DFT results

formula & system & theory & remark & reaction energy (electronic) [eV] & ΔG at 200 °C with each gas at 1 bar [eV] & ΔG at 300 °C with each gas at 1 bar [eV] & ΔG at 400 °C with each gas at 1 bar [eV] \\
\hline
reaction Ti(N(CH3)2)4(g) + 4 SiH3Cl(g) → TiSi2(s) + 4 CH3NCH2(g) + 2 SiCl2(g) + 8 H2(g) & - & optB88-vdW//rev-vdW-DF2 & this method missed its lab check, putting depositions too far uphill & 7.69 & 1.20 & 0.04 & -1.12 \\
reaction Rh(acac)3(g) + Al(CH3)3(g) → RhAl(s) + 6 C2H4(g) + 6 CO(g) + 3 H2(g) & acac: acetylacetonate & r2SCAN+rVV10//rev-vdW-DF2 & this method missed its lab check, putting depositions too far uphill & 10.99 & 0.49 & -1.41 & -3.29 \\
reaction Mo(PhEt)2(g) + 2 chd(g) → Mo(s) + 2 cyclo[C(CHCH2)CHCHCHCHCH](g) + 2 cyclo[CH2CH2CH2CH2CHCH](g) & PhEt: ethylbenzene, chd: 1,3-cyclohexadiene & r2SCAN+rVV10//rev-vdW-DF2 & this method missed its lab check, putting depositions too far uphill & -1.20 & -2.11 & -2.31 & -2.49 \\
the reaction Ir(C2H4)2Cp(g) + 25/4 O2(g) → Ir(s) + 2 C2H4(g) + 5 CO2(g) + 5/2 H2O(g) & - & optB88-vdW//rev-vdW-DF2 & this method missed its lab check, putting depositions too far uphill & -26.57 & -27.97 & -28.28 & -28.59 \\
reaction RuCp2(g) + 2.024 Al(CH3)3(g) → RuAl(s) + 1.024 Al(CH3)2Cp(g) + 4/3 CpH(g) + 47/21 CH4(g) & - & r2SCAN+rVV10//rev-vdW-DF2 & this method missed its lab check, putting depositions too far uphill & -2.08 & -2.75 & -2.89 & -3.03 \\
reaction 10 NiAl(s) + [Al(N(CH3)2)3]2(g) → 2 Ni5Al3(s) + 6 AlN(s) + 3 C(s) + 9 CH4(g) & - & optB88-vdW//rev-vdW-DF2 & this method missed its lab check, putting depositions too far uphill & -15.64 & -20.83 & -21.74 & -22.64 \\
the reaction Ti(C6H6)2(g) + Al(C2H5)3(g) → TiAl(s) + 3/2 C6H6(g) + 9/2 C2H4(g) & - & rev-vdW-DF2 & this method missed its lab check, putting depositions too far uphill & 2.30 & -0.62 & -1.18 & -1.74 \\
reaction Rh(MeCp)(chd)(g) → Rh(s) + chd(g) + cyclo[C(CH2)CHCHCHCH](g) + 1/2 H2(g) & chd: 1,3-cyclohexadiene & optB88-vdW//rev-vdW-DF2 & this method missed its lab check, putting depositions too far uphill & 1.17 & -0.15 & -0.39 & -0.62 \\
reaction Ni(iPr-dad)2(g) + SiH4(g) → NiSi(s) + 10/3 CH3CHCH2(g) + 2 CH3CN(g) + 2 HCN(g) + 4 H2(g) & iPr-dad: 1,4-diisopropyl-1,4-diazabutadiene & optB88-vdW//rev-vdW-DF2 & this method missed its lab check, putting depositions too far uphill & 5.69 & -2.54 & -4.03 & -5.52 \\
reaction 9 Cu(P(CH3)3)Cp(g) + 13 Al(CH3)3(g) → Cu9Al4(s) + 9 AlCp(g) + 9 P(CH3)3(g) + 39 CH3(g) & - & optB88-vdW//rev-vdW-DF2 & this method missed its lab check, putting depositions too far uphill & 69.79 & 44.14 & 39.63 & 35.19 \\
reaction Mo((CH3)3CN)2(N(CH3)2)2(g) + 8 SiHCl3(g) → MoSi2(s) + 6 SiCl4(g) + 2 CH3C(CH2)CH3(g) + 2 CH3NCH2(g) + 6 H2(g) + N2(g) & - & optB88-vdW//rev-vdW-DF2 & this method missed its lab check, putting depositions too far uphill & 3.10 & -2.42 & -3.37 & -4.34 \\
reaction RuCp2(g) + 1/3 (CH3)3CNH2(g) → Ru(s) + 2 CpH(g) + 1/3 CH3CCH(g) + 1/3 HCN(g) & - & r2SCAN+rVV10//rev-vdW-DF2 & this method missed its lab check, putting depositions too far uphill & 2.15 & 0.81 & 0.55 & 0.31 \\